First-principles data

With rev-vdW-DF2//r²SCAN+rVV10, we obtain for the reaction HCl(g) → Cl(surface) + 1/2 H2(g) on initially unpassivated InP(110) with chlorine adsorbed to an areal density of 5.4 atoms/nm² (surface unit cell of 1.47 nm²) (remark: r2SCAN+rVV10 missed its lab check on metals; a rebuilt layer, which a real surface needn't reach) an avg. reaction energy, zero to current coverage of -0.94 eV.
Calculations on regular Al-O bond near the a-Al₂O₃/a-In₃GaZn₂O₈ interface (0.0 Å into the amorphous Al2O3 from interface 1, total charge 0, reaction: among the atoms of Al-O + HF, a step that breaks Zn-O, Zn-O, O-H, O-Al and Al-O and forms Ga-O, Zn-O, Zn-O, Zn-O, O-H and Al-O) with r²SCAN+rVV10 + transition-state theory with a kT/h prefactor (remark: one path at one site in one model; a more direct path may be much lower; may include a change elsewhere in the stack; not checked against measurements) yield a decadic logarithm of the forward rate constant in 1/s, corrected for zero-point energy, at 125 °C of 6.9, a decadic logarithm of the forward rate constant in 1/s, corrected for zero-point energy, at 400 °C of 9.6, a log10 k_−1 (k_−1 in s⁻¹, reverse step, ZPE-corrected) at 125 °C of 4.6 and a log10 k_−1 (k_−1 in s⁻¹, reverse step, ZPE-corrected) at 400 °C of 8.2.
Calculations on the band of the Si-O stretch of OH bonded to Si (mixed with the bend of OH bonded to Si; motion of the slab's own bonds; one mode per cell) on OSiMe3/OH-terminated a-SiO₂ (2.1 and 2.1 groups/nm², respectively) (1.5 nm² supercell) with GGA-PBEsol (remark: not checked against measurements; one small patch, and a learned potential made the glass) yield an IR intensity per cell with the field normal to the surface of 0.0 km/mol.
With optB88-vdW//r²SCAN+rVV10, we obtain for the reaction HfCl4 → HfCl3* + Cl* at a full inhibitor layer of butylphosphonic acid (bound by BuPO3H2 → PC4H10O3* + ½ H2; 5.4 per nm²), less one molecule per cell, on bare W(110) (1.48 nm² cell) (remark: not checked against measurements; the inhibitors move aside, over an unknown barrier; the reference layer relaxed to a lower form) a ΔE_rxn (separated reactants → adsorbed products) of -0.37 eV.
Calculations on a substitutional Te impurity at the O site (TeO) in monoclinic hafnium oxide (O site, CN = 4 (Hf), d_avg = 2.20 Å, M = 1 μB (q = +3), 0 μB (q = +2), metastable at q = +2) with r²SCAN (remark: it has rearranged away from the named sites; one charge is never the lowest (negative U); the host also self-traps holes; such barriers missed their lab check, and real ones can be far lower) yield a classical hole capture barrier at charge +2 from the configuration coordinate diagram of 0.10 eV and a Marcus barrier for hole capture in charge state +2 of 0.05 eV.
Calculations on the silyl-transfer reaction Rh(CH₂CHCH₂)₃ + SiH₄ → Rh(CH₂CHCH₂)₂(SiH₃) + CH₃CHCH₂ in the gas phase with transition-state theory with Eckart tunneling on ωB97M-V//ωB97X-D3(BJ) (remark: not checked against measurements; part of the path wasn't followed, so the barrier may be higher) yield a log₁₀ reaction probability per collision (100 °C, high-pressure limit) of -12.1, a log₁₀ reaction probability per collision (200 °C, high-pressure limit) of -10.5, a log₁₀ reaction probability per collision (300 °C, high-pressure limit) of -9.4 and a log₁₀ reaction probability per collision (400 °C, high-pressure limit) of -8.6.
With r²SCAN, we obtain for an O vacancy with added 2 H near the interface of amorphous SiO2 on amorphous InGaZnO4 (model 2) (3.2 Å into the amorphous InGaZnO4 from interface 1) (remark: one site in one model; a nearby site is lower; a lower state of another sort isn't counted; a lower structure may be missing; the passivant doesn't stay bonded at the defect; the defect moves or rebonds away from this site; an unsure charge correction; its depth differs with its charge; not checked against measurements) a passivation energy with respect to molecular H₂ for E_F at midgap of amorphous InGaZnO₄ (exothermic < 0) of -3.81 eV.
Calculations on a (375)-oriented surface of cubic TiN (titanium nitride) [Fm3̄m, no. 225] (unreconstructed, vicinal to N-ended (111), lowest-energy edge termination in PBEsol at midway chemical potentials, whose least coordinated atom is N with 3 neighbours, with 1 fewer N atom per period than the crystal and its terraces would have) with LDA on rescaled PBEsol geometries (remark: not checked against measurements) yield a surface energy σ (chemical potentials midway between the pure elements' limits) of 3.31 J m⁻².
With rev-vdW-DF2//r²SCAN+rVV10, we obtain for AlCl₃ adsorbed on amorphous Si₃N₄ with 4.3 NH₂ and 4.3 NH per nm² (molecularly adsorbed at 0.86 per nm²) (remark: not checked against measurements; one small patch, and a learned potential made the glass; counts from the monomer, though the vapour can be largely dimers; the surface is metastable, as it has a lower form) a binding energy to the surface (negative if bound) of -2.34 eV.
With r²SCAN+rVV10//rev-vdW-DF2, we obtain for atomic H on O-precovered Ir(111) (5.0 O/nm²) (1.61 nm² surface supercell) (remark: the same calculation in rev-vdW-DF2 missed its lab check on clean surfaces; the clean surface's cell may differ in width) a change in adsorption energy relative to the clean surface (positive = weaker binding) of 0.08 eV.
Calculations on substitutional N at the O site in a-InGaZnO with In:Ga:Zn = 2:2:1 (threefold O site in the pristine host, with Ga at 1.86 Å and In at 2.09 and 2.23 Å) with HSE06 (relaxed in HSE06) (remark: a learned potential made the glass; not checked against measurements, and a related check on crystals missed; one site in one model) yield an acceptor level (0/1−) below E_c of 0.80 eV and an acceptor level (0/1−) above E_v of 1.99 eV.
Calculations on polar orthorhombic ZrO₂ (space group 29) with a cation-site Ti fraction of 6.25% (fully relaxed, one Zr₃₀Ti₂O₆₄ SQS, uniform shift-across (SA) switching path through Pbcm, O passing through the cation planes) with DFT-LDA (remark: the same calculation in r2SCAN+rVV10 missed its lab check; real films switch at far lower fields) yield an intrinsic coercive field for forward switching, from the steepest slope of the energy path of 13.7 MV/cm and an ideal coercive field from the steepest point of the switching energy profile, backward of 13.7 MV/cm.
With scalar-relativistic r²SCAN, we obtain for the isolated neutral Si–K diatomic system (lowest-energy state found, ratio of the interatomic potential to the unscreened nuclear repulsion) (remark: not checked against measurements) a screening function at an interatomic distance of 1.6 Å of 0.00324, a screening function at an interatomic distance of 1.8 Å of 0.00182, a screening function at an interatomic distance of 2 Å of 0.000976, a screening function at an interatomic distance of 2.2 Å of 0.000161, a screening function at an interatomic distance of 2.4 Å of -0.000497 and a screening function at an interatomic distance of 2.6 Å of -0.000946.
With PBEsol on HSE06 geometries, we obtain for the model's 40 As atoms bonded to four In in the InAs in a stack of overlayer of HfO₂ on (001)-oriented InAs terminated by indium atoms (remark: atoms' shifts narrowly missed their lab check; one small model of the interface) an avg. initial-state As 3d CLS vs. mean BE in the InAs interior of -0.02 eV, a lowest initial-state As 3d BE shift with respect to the average line position in the InAs interior of -0.34 eV and a highest initial-state As 3d core-level shift with respect to the mean in the InAs interior of 0.16 eV.
Calculations on a Sn–vacancy defect pair (SnSi–VSi) in c-silicon (charge -1, spin 1/2, about C2h symmetry, nucleus: Si with 4 Si at 2.36 to 2.39 Å, 3.93 Å from the atom with the most spin, mean of 4 alike) with DD-PBE0 on HSE06 geometries (remark: sensitive to the k-mesh; the isotropic part lacks core polarization) yield a ²⁹Si isotropic hyperfine coupling constant of -7.48 MHz and a silicon-29 dipolar hyperfine coupling constant (A∥ − A_iso)/2 of -1.54 MHz.
Calculations on the reaction Ti(hfac)2* + F* + Hhfac(g) → Ti(hfac)3* + HF(g) at a top Ti atom (originally bonded to 4 O and 2 F) on fluorinated anatase TiO2(101), with 10.3 F per nm² (1.16 nm² cell) with rev-vdW-DF2//r²SCAN+rVV10 (remark: not checked against measurements; a state may be metastable; crowded by its periodic images; the last uptake includes an O atom's return to its site) yield an energy of reaction for ligand uptake of 0.48 eV.
With transition-state theory on optB88-vdW//r²SCAN+rVV10, we obtain for the reaction [C6H6N]* + Mo(MeCp)(CO)2(NO) → [C6H6N]Mo(MeCp)(CO)(NO)* + CO (Mo(MeCp)(CO)2(NO) = dicarbonyl(methylcyclopentadienyl)(nitrosyl)molybdenum) at a full inhibitor layer of aniline (bound by aniline + OH* → C6H6N* + H2O; 4.5 per nm²) on a-Al₂O₃ with a surface OH coverage of 7.2 per nm² (A = 1.11 nm², P = 10 Pa) (remark: not checked against measurements; from a constrained structure, not a true saddle; one patch of a glass that a learned potential made; the final products' energy is unknown; the slab has a lower form; with estimated vibrations) a log10 of the site-normalised net rate (s⁻¹) at 150 °C, parallel reactions not considered of -51.8, a log10 of the site-normalised net rate (s⁻¹) at 250 °C, parallel reactions not considered of -42.4 and a log10 of the site-normalised net rate (s⁻¹) at 350 °C, parallel reactions not considered of -36.0.
Calculations on Sb on Ga's site in InGaZnO4 [P2/m] (Ga and Zn ordered in rows, charge +1, spin 1/2, about Cs symmetry, nucleus: O with 1 Sb at 2.02 Å and 3 In at 2.25 to 2.27 Å, 2.02 Å from the atom with the most spin) with DD-PBE0 on HSE06 geometries (remark: this charge is never the stable one) yield a ¹⁷O hyperfine coupling (A_xx + A_yy + A_zz)/3 of -89.8 MHz, a ¹⁷O dipolar hyperfine coupling T (A∥ = a_iso + 2T) of -15.1 MHz, a ¹⁷O NQCC of -3.45 MHz and a spin-up minus spin-down electron count in the atom's Voronoi cell of 0.094 electrons.
With r²SCAN + T-matrix and Boltzmann transport, we obtain for Bi on Al's site in wurtzite AlN [P63mc] (charge +2, no free-carrier scattering, 1e20 defects/cm³, averaged over directions) (remark: this method missed its lab check on dopants that give free carriers; the defect's scattering is probably a little low) a κ_L reduction at room temperature of 69 % and an increase in inverse thermal conductivity at room temperature of 6.6 m K/kW.
Calculations on Rh(CH2CHCH2)3 adsorbed on Rh(111) precovered with 5.7 NH per nm² (1.57 nm² cell) with optB88-vdW//rev-vdW-DF2 (remark: the same calculation in rev-vdW-DF2 missed its lab check on clean surfaces; it may split as it lands; it binds differently on the clean surface) yield a change in adsorption energy relative to the clean surface (positive = weaker binding) of 0.43 eV.
Calculations on a substitutional Sn impurity at the B site (SnB) in monoclinic Al₇BN₈ [Cm, no. 8] (ordered alloy) with r²SCAN yield a net atomic charge of Sn from Bader analysis, defect charge state +1 of 2.07 e and a net atomic charge of Sn from Bader analysis, defect charge state -1 of 1.05 e.
With r²SCAN, we obtain for a Ga atom (bonded to 4 O; 3.77 Å from the defect) at interstitial H (charge -1; as a hydroxyl; nearest metals Ga at 2.4 Å, Ga at 2.7 Å, In at 2.7 Å, Ga at 2.9 Å and Ga at 3.6 Å) in amorphous In-Ga-O with In:Ga = 1:5 (remark: such values missed their lab check; a learned potential made the glass; metals trap two of the electrons, and in HSE06 such forms are almost never as stable as charge +1; includes a lasting rearrangement of the glass) a C_Q(⁷¹Ga) of 25.6 MHz and a quadrupolar asymmetry parameter η_Q of 0.68.
Calculations on Ce:ZrO₂ in the monoclinic P21/c structure at 12.5% cation substitution, the dopants filling consecutive adjacent cation planes normal to the polar phase's c axis (σ = 0, Zr₂₈Ce₄O₆₄ supercell) with DFT-LDA (remark: not checked against measurements) yield a shortest pseudocubic lattice parameter of 5.135 Å, an intermediate axis length of the pseudocubic unit cell of 5.229 Å and a longest pseudocubic axis of 5.279 Å.
Calculations on the reaction RuCp2* → Ru(cyclo[CCHCHCHCH])(Cp)* + H* on Ru(0001) precovered with 5.0 O per nm² (1.59 nm² surface supercell) with harmonic transition-state theory on RPBE//rev-vdW-DF2 (remark: any barrier to entering the layer is left out; may be too fast, as any rise to the separated fragments isn't counted) yield a log10 of the probability of reaction per impinging gas molecule at 300 °C, provided the layer does not block it of -11.8.
Calculations on Zn on Sn's site in free-standing monolayer 1T-SnS2 with rev-vdW-DF2 (remark: the same atoms are lower as another defect; one charge is never the lowest in HSE06 (negative U); an unsure charge correction; its spin or shape changed in this method; such values missed their lab check) yield a double donor level (2+/1+) above E_v of 0.15 eV, a double donor level (2+/1+) below E_c of 1.33 eV and a Fermi-level position of the +2/+1 charge-state transition, with the vacuum level as zero of -6.79 eV.
With RPBE on rescaled r²SCAN geometries, we obtain for a free-standing (010) nanofilm (thickness 1.84 nm) of orthorhombic NiSi (nickel monosilicide) [Pnma, no. 62] (thickness: 11 atomic layers, top-side adsorbate: ordered O at 3.5 atoms/nm², temperature: 300 K, transport direction: [001]) (remark: not checked against measurements) a ballistic conductance per unit width at E − E_F = -0.2 eV of 7.05 G₀/nm, a ballistic conductance per unit width at E − E_F = -0.1 eV of 7.75 G₀/nm, a ballistic conductance per unit width at E − E_F = +0.1 eV of 7.73 G₀/nm and a ballistic conductance per unit width at E − E_F = +0.2 eV of 7.94 G₀/nm.
Calculations on Ce-substituted Pbca Hf₀.₅Zr₀.₅O₂ (antipolar orthorhombic), Ce/(all cations) = 6.25% (polar-phase (001) in-plane lattice, ε_∥ = -1%, this phase in its lowest-energy epitaxial orientation, single quasirandom Hf₁₅Zr₁₅Ce₂O₆₄ supercell) with DFT-LDA (remark: not checked against measurements) yield a ΔE relative to the polar Pca2_1 film of -15.9 meV per formula unit.
With optB88-vdW//rev-vdW-DF2, we obtain for the elementary step CCCC* → CCC* + C* on CoAl(110) with mixed Al/Co termination (remark: the same calculation in rev-vdW-DF2 missed its lab check) an E_TS − E_IS, with the adsorbed reactant as initial state of 1.58 eV.
Calculations on an O atom (bonded to C; one of 2 alike) of intact adsorbed CoCp(CO)2 on bare NiAl(110) (coverage 1.08 per nm²) with r²SCAN ΔSCF on r²SCAN+rVV10 geometries (remark: not checked against measurements) yield a core-level O 1s binding-energy shift (relative to O bonded to C in gaseous CoCp(CO)2, after adding the adsorbate-free surface's work function) of -2.93 eV, an initial-state part of the O 1s shift (relative to O bonded to C in gaseous CoCp(CO)2, after adding the adsorbate-free surface's work function) of -0.03 eV and a final-state (screening) part of the O 1s shift (relative to O bonded to C in gaseous CoCp(CO)2, after adding the adsorbate-free surface's work function) of -2.90 eV.
Calculations on tetragonal (P42/nmc) Hf0.5Zr0.5O2 with Ca on 3.12% of the cation sites and compensating vacancies on 1.56% of the O sites (clamped to the polar phase's (111) plane at +1% biaxial strain, in its own lowest orientation, one quasi-random Zr16Hf15CaO63 cell) with r²SCAN+rVV10 (remark: not checked against measurements) yield a shortest pseudocubic lattice parameter of 5.084 Å, an intermediate axis length of the pseudocubic unit cell of 5.084 Å and a longest pseudocubic axis of 5.205 Å.
With r²SCAN-D4//PBE0-D3(BJ), we obtain for the gas-phase reaction SnH3(NiPr2) → SnH3(NHiPr) + propene (remark: not checked against measurements) a reaction enthalpy at 298 K of 61.2 kJ mol⁻¹.
Calculations on the Cd impurity on the (100) surface of cubic Ni (nickel) [Fm3̄m, no. 225] (Cd terrace adatom, non-reconstructed (9 1̄ 1) slab, steps ∥ [011], 11.0 Å terraces, 7.3 Å of step per adatom) with r²SCAN+rVV10 on rescaled PBEsol geometries yield a Cd magnetic moment of 0.0 μ_B.